an isolated pair of neutral B and Tl atoms, lowest electronic state found, head-on collision, by centre-of-mass energy by scalar-relativistic LDA (remark: not checked against measurements) -> r_min(E = 300 eV) 0.646 Å, r_min(E = 1000 eV) 0.4339 Å, r_min(E = 3000 eV) 0.2834 Å
neutral Li atom interacting with a neutral Sb atom in vacuum, lowest electronic state found, head-on collision, vs. center-of-mass energy by scalar-relativistic PBE0 (remark: not checked against measurements) -> r_min(E = 1 eV) 1.841 Å, r_min(E = 3 eV) 1.664 Å, r_min(E = 10 eV) 1.337 Å, r_min(E = 30 eV) 1.036 Å, r_min(E = 100 eV) 0.761 Å, r_min(E = 300 eV) 0.534 Å
neutral H atom interacting with a neutral Ni atom in vacuum, lowest electronic state found, head-on collision, vs. center-of-mass energy by scalar-relativistic Hartree-Fock (remark: not checked against measurements) -> r_min(E = 1 eV) 1.163 Å, r_min(E = 3 eV) 1.037 Å, r_min(E = 10 eV) 0.819 Å, r_min(E = 30 eV) 0.613 Å, r_min(E = 100 eV) 0.4216 Å, r_min(E = 300 eV) 0.2819 Å
neutral Na atom interacting with a neutral Y atom in vacuum, lowest electronic state found, head-on collision, vs. center-of-mass energy by scalar-relativistic ωB97M-V (remark: not checked against measurements) -> r_min(E = 1 eV) 2.385 Å, r_min(E = 3 eV) 1.985 Å, r_min(E = 10 eV) 1.603 Å, r_min(E = 30 eV) 1.288 Å, r_min(E = 100 eV) 0.950 Å, r_min(E = 300 eV) 0.700 Å